{"formula": "Mn-doped Pbcn HfO2 (6.25 cat.% Mn) with compensating O vacancies on 3.12% of O sites", "case": "zero pressure, one Hf30Mn2O62 SQS", "xc": "HSE06 on r2SCAN+rVV10 geometries", "remark": "not checked against measurements", "relative energy (polar Pca2_1 phase = 0) [meV per formula unit]": 37.0}
{"formula": "bare Mo(110) slab", "case": "reaction MoCp2H2 → MoH(C5H5)2* + H* (MoCp2H2 = bis(cyclopentadienyl)dihydridomolybdenum) at a full inhibitor layer of butanethiol (bound by BuSH → C4H9S* + ½ H2; 5.9 per nm²), 1.54 nm² of surface per supercell", "xc": "r2SCAN+rVV10", "remark": "not checked against measurements; the inhibitors move aside, over an unknown barrier; the top may be a constrained point on the way into the layer", "ΔETS (vs. separated reactants) [eV]": 3.26, "ETS(inhibited) − ETS(uninhibited), each at its best site [eV]": 6.53}
{"formula": "dissociation of aqueous [Sn(HO2)(OH)3(H2O)2] into H⁺ and [Sn(HO2)(OH)4(H2O)]⁻", "case": "ligand, in any protonation state: peroxide", "xc": "r2SCAN-D4/SMD//B3LYP-D4 with 12 explicit outer waters", "remark": "the same calculation in ωB97M-V/SMD missed its lab check; the method's mean absolute error on like measurements is 2.6 log units", "dissociation constant (pKa, 25 °C)": 2.6}
{"formula": "reaction Rh(Me-amd)* → Rh(CH3NC(CH3)NCH2)* + H* on Rh(111)", "case": "Me-amd: N,N'-dimethylacetamidinate", "xc": "r2SCAN+rVV10//rev-vdW-DF2", "remark": "this method puts whole depositions too far uphill; the slab's lower magnetic state isn't used", "reaction energy with each species adsorbed separately [eV]": -0.45}
{"formula": "AlMo3", "sg": "No. 223", "case": "Al-on-Mo antisite defect (Al_{Mo})", "xc": "r2SCAN meta-GGA", "ΔV_rel, 128-site supercell [Å^3]": 0.8, "Bader charge on the Al antisite [e]": 1.44}
{"formula": "freestanding (011)-oriented nonpolar Pbcn ZrO2 thin film with a thickness of 8 cation layers", "case": "indexed with a = 5.0 Å, b = 5.6 Å, c = 5.2 Å, no adsorbates", "xc": "r2SCAN+rVV10", "remark": "not checked against measurements; the Pbcn crystal isn't quite a minimum; the film left that phase as it relaxed, and what it became depends on the search", "mean cation Bader charge QB in cation layer 1 from the surface, averaged over the upper and lower faces [e]": 2.58, "mean cation Bader charge QB in cation layer 2 from the surface, averaged over the upper and lower faces [e]": 2.66, "mean cation Bader charge QB in cation layer 3 from the surface, averaged over the upper and lower faces [e]": 2.68, "mean cation Bader charge QB in cation layer 4 from the surface, averaged over the upper and lower faces [e]": 2.68}
{"formula": "gas-phase dissociation SnH2(NMe2)2 → SnH2(NMe2) + NMe2", "xc": "ωB97M-V//ωB97X-D3(BJ)", "remark": "not checked against measurements", "ΔE_diss(0 K) [eV]": 2.46}
{"formula": "Al(C2H5)3* + CuCl* → Al(C2H5)3Cl* + Cu* on θ-CuAl2(001) (Al termination)", "xc": "rev-vdW-DF2", "remark": "further bonds break past the saddle", "transition-state Cu–Cl bond length for the bond being broken [Å]": 3.48, "r(Al···Cl) of the newly forming bond in the transition structure [Å]": 3.98, "abs(ν_imag) at the TS, rigid slab [cm^-1]": 25, "transition-state net Bader charge of the adsorbate [e]": -2.15, "ZPE correction to the forward barrier [eV]": 0.02}
{"formula": "a-HfO2 (6.7 OH/nm²)", "case": "HfCl4 adsorbed on a full inhibitor layer of (dimethylamino)trimethylsilane (bound by SiMe3(NMe2) + H* → SiC3H9* + C2H7N; 2.5 per nm²), 1.19 nm² of surface per supercell", "xc": "transition-state theory on r2SCAN+rVV10", "remark": "not checked against measurements; one patch of a glass that a learned potential made; with estimated vibrations", "Arrhenius activation energy of molecular desorption at 250 °C [eV]": 1.26, "log10 of the pre-exponential factor for molecular desorption in s⁻¹ at 250 °C": 18.9, "base-10 logarithm of the rate constant for desorption of the intact molecule in s⁻¹ at 150 °C": 3.9, "base-10 logarithm of the rate constant for desorption of the intact molecule in s⁻¹ at 250 °C": 6.8, "base-10 logarithm of the rate constant for desorption of the intact molecule in s⁻¹ at 350 °C": 8.7}
{"formula": "bare W(110) slab", "case": "inhibitor layer of butylphosphonic acid (bound by BuPO3H2 → PC4H10O3* + ½ H2), 1.48 nm² supercell, coverage of 0.7 molecules/nm²", "xc": "r2SCAN+rVV10", "fraction of the surface shadowed by the molecules' van der Waals spheres": 0.26, "maximum opening diameter [Å]": 7.9, "mean height of the topmost atoms of the molecules above the surface [Å]": 5.0}
{"formula": "amorphous Si3N4 with 4.3×10¹⁴ cm⁻² NH2 and 4.3×10¹⁴ cm⁻² NH", "case": "tricarbonyl(1,3-cyclohexadiene)ruthenium adsorbed on a full inhibitor layer of acetylacetone (enol) (bound by Hacac + NH2* → C5H7O2* + NH3; 3.4 per nm²), less one molecule per cell,, surface cell area 1.16 nm², p = 10 Pa", "xc": "transition-state theory on r2SCAN+rVV10", "remark": "not checked against measurements; one patch of a glass that a learned potential made; the slab has a lower form; with estimated vibrations", "log10 θeq of the intact molecule at 250 °C, neglecting reactions": -7.4}
{"formula": "amorphous-phase InGaZnO4", "case": "In atom (bonded to 6 O at 2.13 to 2.52 Å), defect-free quenched configuration #1", "xc": "LAK on r2SCAN geometries", "remark": "such values missed their lab check, which had only other elements; a learned potential made the glass", "¹¹⁵In C_Q [MHz]": 165}
{"formula": "wurtzite zinc(II) oxide", "sg": "No. 186", "case": "interstitial Pd (Pd_{i})", "xc": "DD-RSH-CAM", "remark": "a lower state may be missing; a further charge may be stable; this method missed its lab check", "lowest stable charge state q [e]": 0.00}
{"formula": "amorphous In-Ga-Zn-O (In:Ga:Zn = 1:4:1)", "case": "In atom (neighbours O at 2.07, 2.08, 2.12, 2.20 and 2.31 Å; nearest metal Zn at 2.89 Å; 4.87 Å from the defect) at an O vacancy (charge +1; the missing O was bonded to 1 In and 2 Ga; nearest metals Ga at 1.7 Å, In at 2.2 Å, Ga at 2.7 Å, In at 3.4 Å and Ga at 3.4 Å)", "xc": "HSE06 on r2SCAN geometries", "remark": "not checked against measurements; a learned potential made the glass; this method's Ga and In couplings were 30 to 70% too small in two measured radicals; the isotropic part lacks core polarization; this form is never the stable one in HSE06", "isotropic part of the ¹¹⁵In hyperfine tensor [MHz]": 61.5, "¹¹⁵In HFCC (smallest-magnitude principal component) [MHz]": 60.8, "¹¹⁵In A-tensor principal value (middle by absolute value) [MHz]": 60.9, "¹¹⁵In A-tensor principal value (largest by absolute value) [MHz]": 62.6}
{"formula": "gas-phase dissociation InCl3(NCMe)⁻ (in loosely held pieces) → InCl2(NCMe) + Cl⁻", "case": "NCMe: acetonitrile", "xc": "ωB97M-V//ωB97X-D3(BJ)", "remark": "not checked against measurements", "fragmentation energy at 0 K [eV]": 2.41}
{"formula": "Ru at the Σ5 (210)[001] symmetric tilt grain boundary in fcc Cu", "case": "one solute atom per 0.86 nm²", "xc": "DFT (PBEsol)", "remark": "the same calculation in r2SCAN missed its lab check", "ΔE_seg for the most stable segregation site, bulk Cu substitutional reference (negative = attractive) [eV]": -0.07}